We ran DFT (r2SCAN) on an unsaturated bond on a Si atom bonded to three O atoms, close to the interface of SiO₂ on Si(110) (4.3 Å into the amorphous SiO2 from interface 2, total charge 0, reaction: Si-H + H2O → Si-OH + H2) (remark: one path at one site in one model; may include a change elsewhere in the stack; not checked against measurements) and found that its activation energy for the reverse reaction, E_a,r is 2.14 eV.
When the etch step (*O)SiF3 + H(g) → *OH + SiF3(g) (H• breaking the last Si-O back bond, from the O side; once the site has reacted with 2 HF) on amorphous SiO2 with 4.1 F per nm² (at a site where one Si atom starts bonded to F at 1.56, F at 1.57, F at 1.57, O at 1.60 Å, 1.45 nm² cell) is calculated with r2SCAN+rVV10 (remark: one patch of a glass that a learned potential made; one site of one small amorphous model; the surface is metastable, as it has a lower form), the bond distance of the new O–H bond in the final state is 0.97 Å.
We ran RPBE on a single Pd adatom at a close-packed step of Au(100) (remark: the same calculation in r2SCAN+rVV10 missed its lab check on barriers) and found that its upper-terrace diffusion barrier (hopping) is 0.759 eV, its energy barrier for hops parallel to the step, at its lower edge is 0.421 eV, its hopping barrier for interlayer transport down the step, measured from the upper-edge site is 0.898 eV, its Ehrlich–Schwöbel barrier via hopping (saddle-point energy at the step minus that on the terrace) is 0.084 eV, its activation energy for step descent via the exchange mechanism, starting at the upper edge is 0.386 eV and its E_ES (exchange), descent saddle relative to terrace saddle is -0.429 eV.
When (101̄1) cleavage of Hf (space group P6₃/mmc, hexagonal) is calculated with DFT (r2SCAN) (remark: this method missed its lab check; r2SCAN probably overstates the clean faces' magnetism; leaves out plastic flow and lattice trapping), the ideally brittle (Griffith) mode I toughness, minimised over crack front orientation is 0.82 MPa m^0.5 and the mode I critical stress intensity factor from the Griffith criterion, maximized over crack-front directions is 0.83 MPa m^0.5.
We ran DD-PBE0 on HSE06 geometries on a magnesium-for-aluminum substitution complexed with a zirconium-for-aluminum substitution in sapphire (Al₂O₃) (charge -1, spin 1/2, about C1 symmetry, nucleus: Zr with 6 O at 1.97 to 2.21 Å, part of the defect and with the most spin) and found that its atomic spin population (Voronoi partitioning) is 0.707 electrons.
When Rh(acac)(CO)₂* = Rh(acac)(CO)* + CO* on Zn-covered Rh(111), 15.9 Zn per nm² (1.57 nm² cell, acac: acetylacetonate) is calculated with RPBE//rev-vdW-DF2, the TS energy vs. gas-phase reactant is 1.38 eV.
We ran LDA on r2SCAN+rVV10 geometries on a shorted FeCAP made of (001)-oriented Pca21 Hf₀.₅Zr₀.₅O₂ and W(110) electrodes (8 cation planes thick, ordered alloy, bcc W strained to fit the film, abrupt single-domain model, polarization counted from cubic fluorite, with Mg in place of all the outermost cations and 1 O removed for each outermost cation at its top interface, polarized away from the top interface) (remark: not checked against measurements; the film became distorted at an interface) and found that its change in the top electron barrier on going from the stoichiometric to the off-stoichiometric interface is 1.03 eV.
We ran rev-vdW-DF2 on CHC(C)NH adsorbed on Co/Si-terminated CoSi2(110) and found that its Bader net charge Q_ads is -2.88 e, its ΔΦ_ads at an area of 1.21 nm² per adsorbate is -0.34 eV and its harmonic ν_max of the adsorbate is 3344 1/cm.
We ran PBEsol ΔSCF on r2SCAN geometries on a Ti atom (bonded to 1 H at 1.92 Å and 5 N at 2.04 to 2.16 Å; bonded to the added H; 1.9 Å into the electrode from the electrode's outer plane) at interstitial H (3.6 Å into the electrode from the electrode's outer plane) in a stack of amorphous Al₂O₃ sandwiched between TiN(001) electrodes (remark: atoms' shifts narrowly missed their lab check; one small model of the interface; the stack has a lower, rebuilt form) and found that its Ti 2p3/2 BE (vs. E_F, calibrated to one measured line) is 455.36 eV, its Ti 2p binding energy shift with respect to the average peak position within the electrode without the defect is -0.24 eV, its titanium 2p chemical shift excluding final-state screening, referred to the average photoemission line inside the electrode when the defect is not present is -0.18 eV and its Ti 2p CLS, final-state part (ref. electrode interior mean, no defect) is -0.06 eV.
We ran ωB97M-V/SMD//B3LYP-D4 on the second transition state in the aqueous cleavage of the Si-O bond of Si(OSiH3)2F-OSiH3 (a cluster model of SiO2) by HF with H3O⁺ (3 further explicit waters, etchant at 1 mol/L, its parts already together, associative path; at this point: H transfer) and found that its Wiberg index of the scissile Si–O bond to the leaving group is 0.65.
We ran rev-vdW-DF2 on Ni(iPr-dad)2 adsorbed on Al/Ni-terminated NiAl(110) precovered with 21.9 Ni per nm² (1.64 nm² cell, iPr-dad: 1,4-diisopropyl-1,4-diazabutadiene) and found that its d(C–H) in the adsorbate is 1.15 Å.
When the reaction CH4* → CH3* + H* on Al-terminated Al3Ti(110) precovered with 8.6 CH3 per nm² (1.4 nm² cell) is calculated with rev-vdW-DF2 (remark: the layer has a lower arrangement that the search missed; the surface itself rearranges; counts from the reactant's rearranged layer; the top may be too high, as its layer is in a higher form than the reactant's; the layer is metastable), the carbon-hydrogen distance in the activated complex (bond being broken) is 1.56 Å, the abs(ν_imag) at the TS, rigid slab is 1370 1/cm and the zero-point vibrational energy correction to the forward reaction barrier is -0.11 eV.
We ran r2SCAN on r2SCAN+rVV10 geometries on a surface O atom (bonded to 2 H and 2 La; donating 2 H bonds to O; 0.3 Å above the adsorbate-free surface's top heavy atom) beside reacted HCl (split into Cl (on La) and H (on O)) on hydroxyl-covered hexagonal La₂O₃(0001) bearing 10.0 OH groups per square nanometer (surface concentration Γ = 0.83 nm⁻²) (remark: one of several forms of this termination; the surface is metastable, as it has a lower form; other products may be lower) and found that its ground-state Bader charge of O is -1.37 e.
When the CH₄/anatase TiO₂(001) adsorption system with a bare substrate (0.78 intact molecules per nm²) is calculated with r2SCAN+rVV10 (remark: the real surface's reconstruction is left out; the surface is metastable, as it has a lower form), the min. nonbonded d(C···Ti), C in adsorbate, Ti in surface is 3.44 Å and the largest C-H bond length change upon adsorption is 0.004 Å.
When a C atom (in C2H6N; bonded to 3 H and N; one of 2 alike) of the adsorbed product of the step Ti(NMe2)4 → Ti(NMe2)3* + NMe2* on pristine Pt(111) (surface concentration Γ = 0.94 nm⁻²) is calculated with RPBE ΔSCF on r2SCAN+rVV10 geometries (remark: not checked against measurements; the program warned about the relaxation's electronic state; the product may have lower forms), the core-level C 1s binding-energy shift (relative to C bonded to 3 H and N in gaseous Ti(NMe2)4, a mean over 8 such atoms, after adding the adsorbate-free surface's work function) is -0.22 eV.
We ran hybrid DFT (HSE06) on C migration by the interstitial mechanism in rhombohedral LaAlO3 (space group R-3c) (path: the lowest for long-range travel, charge -2) (remark: rough, as the host's stress is far from linear; a rival form or path lies close; not checked against measurements) and found that its activation volume for migration (positive when the barrier increases with pressure) is 4.7 Å^3, its strain derivative of the migration barrier for biaxial strain in the (001) plane (tensile positive) is -115 meV/%, its (∂E_m/∂ε)_min over orientations, uniaxial stress along [100], tension positive is -185 meV/% and its (∂E_m/∂ε)_max over orientations, uniaxial stress along [100], tension positive is 72 meV/%.